SrAu2In5 (C2/m)
functional: DFT-PBEsol
mean distance from the Au site to its 7 nearest neighbours: 2.875 Å

LaAuAl (C2/m)
functional: DFT-r2SCAN
mean distance from the Au site to its 7 nearest neighbours: 2.954 Å